| compound | case | theory | remark | ⁶⁷Zn quadrupole coupling C_Q (eQV_zz/h) [MHz] |
|---|---|---|---|---|
| amorphous InGaZnO$_4$ generated with a cooling rate of 270 K/ps | Zn atom (bonded to 4 O at 1.94 to 2.10 Å), pristine structure from quench run 3 | LAK on r2SCAN geometries | such values missed their lab check; a learned potential made the glass | 25.6 |